Calculated properties

Q: What does r2SCAN+rVV10 give for h-BN monolayer, free-standing, with a 21.8° tilt grain boundary of 5- and 7-membered rings with like-atom B-B bonds, and one Cr atom (remark: this method missed its lab check)?
A: The E_ads at the most favorable site, referenced to the isolated atom, positive for binding is 0.66 eV, the relative energy of the permeation transition state (reference: isolated atom) is 2.30 eV, the energy relative to bulk Cr at its deepest site is 3.09 eV, the energy relative to bulk Cr at the transition state for passing through is 6.05 eV, the energy at the global minimum site vs. adatom on the pristine sheet is -0.40 eV and the energy change from an adatom on the pristine sheet to the transition state for crossing the sheet is 2.56 eV.

Q: What does HSE06 on r2SCAN geometries give for InP (space group F-43m) doped with Cd to 1.2×10²¹ cm⁻³ (6.25% substitution of In) (neutral dopants in a periodic supercell, lattice constants fixed at the undoped r2SCAN+rVV10 values, without SOC) (remark: not checked against measurements)?
A: The shift of the valence band maximum on doping, referenced to the host atomic cores is 0.135 eV, the unfolded spectral weight of the valence band maximum is 97 %, the projection of the VBM state onto Cd is 3.1 %, the EC(doped) − EC(undoped) with the host cores aligned is 0.102 eV, the band-unfolding weight of the CBM state is 99 % and the cadmium character of the conduction band edge is 1.7 %.

Task: estimate the r²SCAN result for F_O-F_O in monoclinic hafnium dioxide (lowest formation energy configuration for each q) (remark: the pair may not be bound; not checked against measurements).
Answer: relaxation volume of the defect with charge +2, electron chemical potential at the VBM -0.1 Å³, trace of the relaxation volume tensor for q = +2, EF at the CBM 1.6 Å³, strain derivative of the defect formation energy, dE_f/dε, for biaxial tension in the (001) plane, q = +2, EF at the VBM 13 meV/% and strain coefficient of the formation energy for uniaxial stress along [100], tension positive, charge state q = +2, EF = VBM 62 meV/%

Q: What does r2SCAN-D4//PBE0-D3(BJ) give for the gas-phase reaction CoCl2(py) → CoCl2 + pyridine (py: pyridine) (remark: this method missed its lab check)?
A: The bond dissociation energy at 298 K (as an enthalpy) is 123.2 kJ/mol.

Task: estimate the ωB97M-V with measured sublimation enthalpies result for the reaction Ru(dmpd)2(g) + 14 NH3(g) → Ru(s) + 14 HCN(g) + 25 H2(g) (dmpd: 2,4-dimethylpentadienyl) (remark: this method missed its lab check).
Answer: reaction enthalpy at 298 K 25.85 eV

Q: What does LC-ωPBE-D3(BJ)/SMD//B3LYP-D4 with no outer waters give for the aqueous conversion of [Cu(CO3)(H2O)2]⁻ (T-shaped, singlet, ligand bound by 1 O) to [Cu(HCO3)(OH)]⁻ (linear, singlet, ligand bound by 1 O, protonated at O) (balanced by liquid water; ligand, in any protonation state: carbonate) (remark: not checked against measurements)?
A: The standard free energy change ΔG° at 25 °C is -20.0 kJ/mol.

Task: estimate the r²SCAN result for V_O + 2 H near the amorphous SiO₂/amorphous InGaZnO₄ interface, model 2 (1.3 Å into the a-InGaZnO₄ from interface 2) (remark: one site in one model; the glass itself may hold the carrier; the passivant doesn't stay bonded at the defect; an unsure charge correction; the same calculation in HSE06 missed its lab check).
Answer: defect level (+4/+2) above EV of a-InGaZnO₄ 1.42 eV

Task: estimate the r2SCAN+rVV10 result for the band of the Ge-H stretch of GeH bonded to Ge and two Si (one mode per cell) at the reacting site after the step SiH2Cl2(g) → SiHCl2* + H* (at the two atoms of one dimer (bare Ge and bare Ge)) on clean 2×1-reconstructed Si(001) surface (2.4 nm² surface cell) (remark: the product may have lower forms).
Answer: harmonic vibrational wavenumber ν̃ 2080 cm-1, anharmonicity-corrected wavenumber (Morse model) 1999 cm-1 and ω_harm (D in place of H) 1480 cm-1